First-principles data

Calculations on the band of the O-H stretch of OH bonded to Si (2 modes per cell) at the reacting site before the step O-H* + SiH2I2 → O-SiH2I* + HI on SiO₂(101) (α-cristobalite, 4.9 single silanols/nm²) (1.6 nm² cell) with rev-vdW-DF2 (remark: not checked against measurements) yield an infrared intensity per cell for polarization perpendicular to the surface of 6.0 km/mol. With DFT (PBEsol), we obtain for the band of the twist of SiH2 bonded to C and Si (mixed with the rock of CH3 bonded to Si; one mode per cell) at the reacting site after the step SiH3CH3(g) → SiH2CH3* + H* (at the two atoms of one dimer (bare Si and bare Si)) on bare Si(001) slab with the (2×1) reconstruction (2.4 nm² cell) (remark: not checked against measurements; the product may have lower forms; rough, from few k-points) an I_IR per cell (in-plane, x + y) of 8.5 km/mol.